Task: estimate the HSE06 result for Ba6Au2O (P21/c).
Answer: computed band gap 0.00 eV

Q: What does HSE06 give for C12H12BrNO5 (P2_1)?
A: The computed band gap is 3.21 eV.

Q: What does HSE06 give for Ra2OIF (C2/m)?
A: The computed band gap is 3.77 eV.

Task: estimate the HSE06 result for Sr2Cu3O4Br2 (I4/mmm).
Answer: computed band gap 2.39 eV